Computed values

Zr2Si2TeSe (P4mm) by DFT-PBEsol -> mean density of states in a window of roughly ±0.2 eV centred on EF 0.092 states/eV per atom, Hill shear modulus 65.42 GPa, VRH Young's modulus 156.7 GPa, elastic stiffness coefficient c11 219.3 GPa, elastic stiffness coefficient c12 56.23 GPa, elastic stiffness coefficient c13 58.42 GPa
Ti2PdAu (Fm-3m), on the lattice of Sc2PdAu by WC -> magnetic moment per atom 0.4 μB/atom
MgZnS2 (R3m) by hybrid DFT (HSE06) -> calculated Eg^dir 3.659 eV
Ba3SrGa4Si4 (P-6m2) by hybrid DFT (HSE06) -> calculated energy gap 0.0 eV